1. rhombohedral K$_{4}$MgU$_{3}$N$_{8}$ (R$\bar{3}$m, No. 166): r2SCAN + SOC VB spin splitting 0.00 meV, k-linear spin-splitting coefficient of the valence band 0.00 eV Å, SOC-induced conduction-band spin splitting 0.00 meV, coefficient α of the linear-in-k spin splitting in the conduction band 0.00 eV Å
2. NaMgScCl6 (P-31c): r2SCAN + SOC VB spin splitting 0.00 meV, k-linear spin-splitting coefficient of the valence band 0.00 eV Å, SOC-induced conduction-band spin splitting 0.00 meV, coefficient α of the linear-in-k spin splitting in the conduction band 0.00 eV Å